DFT results

Q: What does HSE06 give for the sodium strontium zinc fluoride NaSrZn<sub>2</sub>F<sub>8</sub> [I-4, no. 82]?
A: The calculated band gap E<sub>g</sub> is 0.0 eV.